When the (1 0 0) facet of Ag₃Sn intermetallic in I4/mmm (6.3 Å thick film) is calculated with r²SCAN, the theoretical energy gap is 0.00 eV. When bulk Ag3Sn (Pmmn) is measured, the band gap is 0 eV (a metal, no gap).

We ran HSE on the (112̄0) facet of Ru₃CuAl₂ intermetallic in P3̄m1 (6.3 Å thick film) and found that its theoretical energy gap is 0.00 eV.

We ran WC on the (0 0 1) facet of TaW₃Mo₈ intermetallic in Immm (4.7 Å thick film) and found that its theoretical energy gap is 0.00 eV.

When Mo₂CuAl₃ intermetallic in P6₃/mmc is calculated with HSE, the theoretical energy gap is 0.00 eV.

We ran HSE on the (101̄0) facet of Sc₂Rh₄ZnSn intermetallic in R3̄m (6.4 Å thick film) and found that its theoretical energy gap is 0.00 eV.

We ran HSE on the (110) surface of Zr3AlN in Cmcm (12.8 Å film) and found that its theoretical energy gap is 0.00 eV.

When the (101̄0) facet of Y₃PtZn₃Si₂ (yttrium platinum zinc silicide) in P6̄2m (17.6 Å thick film) is calculated with DFT-LDA, the theoretical energy gap is 0.00 eV.

When the (0 1 0) facet of Mg₂CdTe₃ (magnesium cadmium telluride) in Cc (6.8 Å thick film) is calculated with r2SCAN+D3(BJ)-ATM, the theoretical energy gap is 2.51 eV.